First-principles data

- ScMgHf in P4/nmm: DFT (r2SCAN) nearest-neighbour Mg–Mg distance 3.12 Å, nearest-neighbour bond length d(Sc–Hf) 3.14 Å
- NdNiSb$_{2}$ in P4/nmm: DFT (r2SCAN) nearest-neighbour bond length d(Ni–Sb) 2.53 Å, nearest-neighbour Sb–Sb distance 3.10 Å, nearest-neighbour bond length d(Nd–Ni) 3.23 Å
- HfNbAs$_{2}$Te$_{2}$ in Imm2: DFT (r2SCAN) nearest-neighbour As–As distance 2.65 Å, nearest-neighbour bond length d(Nb–As) 2.72 Å, nearest-neighbour bond length d(Hf–As) 2.80 Å, nearest-neighbour bond length d(Nb–Te) 2.90 Å, nearest-neighbour bond length d(Hf–Te) 2.93 Å
- Cr4Ir5Zn in P4/mmm: DFT (r2SCAN) nearest-neighbour bond length d(Cr–Ir) 2.60 Å, nearest-neighbour bond length d(Ir–Zn) 2.67 Å
- CaCoF$_{5}$ in C2/m: r2SCAN+U nearest-neighbour bond length d(Co–F) 1.84 Å, nearest-neighbour bond length d(Ca–F) 2.22 Å
- Ag2ZrCl6 in R-3: r2SCAN+rVV10 nearest-neighbour bond length d(Zr–Cl) 2.48 Å, nearest-neighbour bond length d(Ag–Cl) 2.59 Å
- GdBrCl$_{2}$ in C2/m: r2SCAN+rVV10 nearest-neighbour bond length d(Gd–Cl) 2.67 Å, nearest-neighbour bond length d(Gd–Br) 2.82 Å
- Sc4RhZnGa2 in R-3m: DFT (r2SCAN) nearest-neighbour bond length d(Sc–Rh) 2.79 Å, nearest-neighbour bond length d(Sc–Ga) 2.83 Å, nearest-neighbour bond length d(Sc–Zn) 2.89 Å
- AmVSi$_{2}$O$_{7}$ in C2: r2SCAN+U nearest-neighbour bond length d(Si–O) 1.61 Å, nearest-neighbour bond length d(V–O) 1.96 Å, nearest-neighbour bond length d(Am–O) 2.29 Å
- Sr$_{2}$CoPdAs$_{4}$ in Amm2: DFT (r2SCAN) nearest-neighbour bond length d(Co–As) 2.34 Å, nearest-neighbour bond length d(Pd–As) 2.51 Å, nearest-neighbour bond length d(Sr–As) 3.19 Å
- K$_{5}$TiCl$_{8}$ in Cmmm: r2SCAN+U+rVV10 nearest-neighbour bond length d(Ti–Cl) 2.44 Å, nearest-neighbour bond length d(K–Cl) 3.03 Å
- K2Ag2TeSe4 in C2/m: r2SCAN+rVV10 nearest-neighbour bond length d(Ag–Se) 2.69 Å, nearest-neighbour bond length d(Te–Se) 2.84 Å, nearest-neighbour bond length d(K–Se) 3.26 Å
- Ba$_{2}$Al$_{3}$ in C2/c: DFT (r2SCAN) nearest-neighbour Al–Al distance 2.70 Å, nearest-neighbour bond length d(Ba–Al) 3.50 Å
- ordered Mg$_{0.5}$Zn$_{2.5}$Hf$_{2}$ in P4/mmm: DFT (r2SCAN) nearest-neighbour bond length d(Hf–Zn) 2.82 Å, nearest-neighbour bond length d(Mg–Zn) 2.83 Å
- CrCoNi in Imm2: DFT (r2SCAN) nearest-neighbour bond length d(Co–Ni) 2.47 Å, nearest-neighbour bond length d(Cr–Co) 2.50 Å
- Au$_{4}$GaSn in C2/m: DFT (r2SCAN) nearest-neighbour bond length d(Au–Ga) 2.65 Å, nearest-neighbour bond length d(Au–Sn) 2.78 Å
- BaNbAs in P4/nmm: r2SCAN+rVV10 nearest-neighbour bond length d(Nb–As) 2.70 Å, nearest-neighbour bond length d(Ba–As) 3.25 Å
- La$_{4}$RuZn in F$\bar{4}$3m: DFT (r2SCAN) nearest-neighbour bond length d(La–Ru) 2.81 Å, nearest-neighbour Zn–Zn distance 2.91 Å, nearest-neighbour bond length d(La–Zn) 3.50 Å
- MgNpCl6 in R-3: r2SCAN+rVV10 nearest-neighbour bond length d(Mg–Cl) 2.51 Å, nearest-neighbour bond length d(Np–Cl) 2.61 Å
- Sc$_{2}$Pt$_{5}$Au in Pbam: DFT (r2SCAN) nearest-neighbour bond length d(Sc–Pt) 2.78 Å, nearest-neighbour Pt–Pt distance 2.81 Å, nearest-neighbour bond length d(Pt–Au) 2.83 Å
- Fr$_{2}$TlMo$_{3}$F$_{12}$ in R$\bar{3}$m: r2SCAN+U nearest-neighbour bond length d(Mo–F) 2.03 Å, nearest-neighbour bond length d(Tl–F) 2.80 Å, nearest-neighbour bond length d(Fr–F) 3.00 Å
- LiYIn$_{2}$Cl$_{6}$ in P2$_{1}$/c: r2SCAN+rVV10 nearest-neighbour bond length d(Li–Cl) 2.55 Å, nearest-neighbour bond length d(Y–Cl) 2.62 Å, nearest-neighbour bond length d(In–Cl) 3.17 Å
- BaAg5Sn7 in Imm2: DFT (r2SCAN) nearest-neighbour bond length d(Ag–Sn) 2.88 Å, nearest-neighbour Ag–Ag distance 2.93 Å, nearest-neighbour Sn–Sn distance 2.93 Å, nearest-neighbour bond length d(Ba–Sn) 3.45 Å
- Ca(ClO4)2·4H2O in P-1: r2SCAN+rVV10 nearest-neighbour bond length d(H–O) 0.96 Å, nearest-neighbour bond length d(Cl–O) 1.43 Å, nearest-neighbour bond length d(Ca–O) 2.32 Å
- KBa$_{2}$Ni$_{2}$F$_{9}$ in R3m: r2SCAN+U nearest-neighbour bond length d(Ni–F) 1.95 Å, nearest-neighbour bond length d(Ba–F) 2.65 Å, nearest-neighbour bond length d(K–F) 2.76 Å
- BaSmTcN$_{4}$ in P2$_{1}$/m: DFT (r2SCAN) nearest-neighbour bond length d(Tc–N) 1.77 Å, nearest-neighbour bond length d(Sm–N) 2.40 Å, nearest-neighbour bond length d(Ba–N) 2.76 Å
- V$_{3}$Ru$_{3}$Ir$_{2}$ in Pmmm: DFT (r2SCAN) nearest-neighbour bond length d(V–Ru) 2.59 Å, nearest-neighbour Ru–Ru distance 2.64 Å, nearest-neighbour bond length d(V–Ir) 2.64 Å
- Ba$_{2}$Ga$_{7}$Sn in P$\bar{4}$m2: DFT (r2SCAN) nearest-neighbour Ga–Ga distance 2.58 Å, nearest-neighbour bond length d(Ga–Sn) 2.77 Å, nearest-neighbour bond length d(Ba–Ga) 3.48 Å
- BaAuScSe$_{3}$ in P2$_{1}$/m: r2SCAN+rVV10 nearest-neighbour bond length d(Au–Se) 2.60 Å, nearest-neighbour bond length d(Sc–Se) 2.70 Å, nearest-neighbour bond length d(Ba–Se) 3.22 Å
- Cs$_{3}$DyEr$_{2}$Te$_{6}$ in C2/m: r2SCAN+rVV10 nearest-neighbour bond length d(Er–Te) 3.07 Å, nearest-neighbour bond length d(Dy–Te) 3.09 Å, nearest-neighbour bond length d(Cs–Te) 3.76 Å
- K2GeTeO6 in R3: DFT (r2SCAN) nearest-neighbour bond length d(Ge–O) 1.91 Å, nearest-neighbour bond length d(Te–O) 1.94 Å, nearest-neighbour bond length d(K–O) 2.55 Å
- ScCuAl$_{4}$ in Cmcm: DFT (r2SCAN) nearest-neighbour bond length d(Cu–Al) 2.38 Å, nearest-neighbour Al–Al distance 2.61 Å, nearest-neighbour bond length d(Sc–Al) 2.85 Å